[r2SCAN with spin–orbit coupling] zircon-type scandium phosphate, electrons: peak thermoelectric power factor per relaxation time at room temperature = 32 ×10¹⁰ W/(m K² s), peak thermoelectric power factor per relaxation time at 600 K = 38 ×10¹⁰ W/(m K² s), peak thermoelectric power factor per relaxation time at 900 K = 36 ×10¹⁰ W/(m K² s)
[HSE06 with spin–orbit coupling] Y6WO12 [R-3, rhombohedral], holes: peak thermoelectric power factor per relaxation time at room temperature = 19 ×10¹⁰ W/(m K² s), peak thermoelectric power factor per relaxation time at 600 K = 22 ×10¹⁰ W/(m K² s), peak thermoelectric power factor per relaxation time at 900 K = 21 ×10¹⁰ W/(m K² s)
[HSE06 with spin–orbit coupling] ZnIn3AsSe4 [P1, triclinic], electrons: peak thermoelectric power factor per relaxation time at room temperature = 1.4 ×10¹⁰ W/(m K² s), peak thermoelectric power factor per relaxation time at 600 K = 3.9 ×10¹⁰ W/(m K² s), peak thermoelectric power factor per relaxation time at 900 K = 6.9 ×10¹⁰ W/(m K² s)
[HSE06 with spin–orbit coupling] ZnVO3F [P21/m, monoclinic], holes: peak thermoelectric power factor per relaxation time at room temperature = 42 ×10¹⁰ W/(m K² s), peak thermoelectric power factor per relaxation time at 600 K = 52 ×10¹⁰ W/(m K² s), peak thermoelectric power factor per relaxation time at 900 K = 54 ×10¹⁰ W/(m K² s)
[r2SCAN with spin–orbit coupling] Nb9VO25 [I-4, tetragonal], electrons: peak thermoelectric power factor per relaxation time at room temperature = 6.0 ×10¹⁰ W/(m K² s), peak thermoelectric power factor per relaxation time at 600 K = 7.9 ×10¹⁰ W/(m K² s), peak thermoelectric power factor per relaxation time at 900 K = 10 ×10¹⁰ W/(m K² s)
[HSE06 with spin–orbit coupling] SrTiTeO6 [P312], electrons: peak thermoelectric power factor per relaxation time at room temperature = 4.7 ×10¹⁰ W/(m K² s), peak thermoelectric power factor per relaxation time at 600 K = 13 ×10¹⁰ W/(m K² s), peak thermoelectric power factor per relaxation time at 900 K = 20 ×10¹⁰ W/(m K² s)
[r2SCAN with spin–orbit coupling] Ag8Te3Se [P1, triclinic], electrons (remark: The undoped crystal's own electrons and holes change the coefficient by 10 μV/K or more up to 10¹⁹ per cm³ at 600 K and up to 10¹⁹ at 900 K, and the second set's often at heavier doping and lower temperature too. Those values hang on the gap, and on giving electrons and holes the same relaxation time. r2SCAN usually makes a gap too narrow. HSE06 gives these bands a gap of 0.56 eV): (S²σ/τ)_max at T = 900 K subject to abs(S) ≥ 100 μV/K = 8.9 ×10¹⁰ W/(m K² s)
[r2SCAN with spin–orbit coupling] BeCdSi2P4 [I-4, tetragonal], electrons: peak thermoelectric power factor per relaxation time at room temperature = 11 ×10¹⁰ W/(m K² s), peak thermoelectric power factor per relaxation time at 600 K = 35 ×10¹⁰ W/(m K² s), peak thermoelectric power factor per relaxation time at 900 K = 67 ×10¹⁰ W/(m K² s)
[HSE06 with spin–orbit coupling] KBPO4F [Cc, monoclinic], electrons: peak thermoelectric power factor per relaxation time at room temperature = 3.1 ×10¹⁰ W/(m K² s), peak thermoelectric power factor per relaxation time at 600 K = 8.8 ×10¹⁰ W/(m K² s), peak thermoelectric power factor per relaxation time at 900 K = 16 ×10¹⁰ W/(m K² s)
[r2SCAN with spin–orbit coupling] Ag2CdGeTeSe3 [Cm, monoclinic], holes (remark: The undoped crystal's own electrons and holes change the coefficient by 10 μV/K or more up to 10¹⁸ per cm³ at 300 K, up to 10¹⁹ at 600 K and up to 10²⁰ at 900 K, and the second set's often at heavier doping and lower temperature too. Those values, of which some even have their sign reversed, hang on the gap, and on giving electrons and holes the same relaxation time. r2SCAN usually makes a gap too narrow. HSE06 gives these bands a gap of 0.65 eV): peak thermoelectric power factor per relaxation time at room temperature = 13 ×10¹⁰ W/(m K² s), peak thermoelectric power factor per relaxation time at 600 K = 31 ×10¹⁰ W/(m K² s), peak thermoelectric power factor per relaxation time at 900 K = 46 ×10¹⁰ W/(m K² s)
[r2SCAN with spin–orbit coupling] CaCuN [P42/mmc], electrons (remark: The undoped crystal's own electrons and holes change the coefficient by 10 μV/K or more up to 10¹⁹ per cm³ at 600 K and up to 10²⁰ at 900 K, and the second set's often at heavier doping and lower temperature too. Those values hang on the gap, and on giving electrons and holes the same relaxation time. r2SCAN usually makes a gap too narrow. HSE06 gives these bands a gap of 1.36 eV): peak thermoelectric power factor per relaxation time at room temperature = 17 ×10¹⁰ W/(m K² s), peak thermoelectric power factor per relaxation time at 600 K = 35 ×10¹⁰ W/(m K² s), peak thermoelectric power factor per relaxation time at 900 K = 52 ×10¹⁰ W/(m K² s)
[r2SCAN with spin–orbit coupling] NaLiS [P4/nmm], holes: peak thermoelectric power factor per relaxation time at room temperature = 27 ×10¹⁰ W/(m K² s), peak thermoelectric power factor per relaxation time at 600 K = 57 ×10¹⁰ W/(m K² s), peak thermoelectric power factor per relaxation time at 900 K = 77 ×10¹⁰ W/(m K² s)